The reaction Si-N + H2 → Si-H + H-N of one molecule with one Si-N bond in Si-rich hydrogenated amorphous silicon nitride (a-SiN:H, 13 at.% H, Si52N56H16 supercell) (at one 1.79 Å bond picked for a low product, with the attacked Si bonded to 3 N and 1 Si, and the leaving N to 3 Si at angles of 111° and 128° to the bond) was studied in transition-state theory on r²SCAN+rVV10 (remark: not checked against measurements; the glass is a bond-switching model; may be several orders of magnitude too high; no tunnelling or back reaction), where its log10 rate coefficient (s⁻¹, molecule already at the bond, 25 °C) equals -15.7 and its log10 of the reaction rate per bond in s⁻¹ at 25 °C, in equilibrium with the gas at 1 bar equals -25.4.
Within transition-state theory on r²SCAN+rVV10, the reaction Si-O + HF → Si-F + H-O of one molecule with one Si-O bond in amorphous MgSiO3 (at one 1.62 Å bond picked as typical, with the attacked Si bonded to 4 O, and the leaving O to 1 Si and 2 Mg at angles of 98° and 130° to the bond) (remark: not checked against measurements; a learned potential made the glass; other bonds change too; may be several orders of magnitude too high; the search is unsure in glasses with a metal; the highest of 2 saddles; includes the molecule's move from another atom, where it may react more easily; rough, as the saddle's unstable mode wasn't resolved; no tunnelling or back reaction) is found to have a log10 rate coefficient (s⁻¹, molecule already at the bond, 25 °C) of -31.6.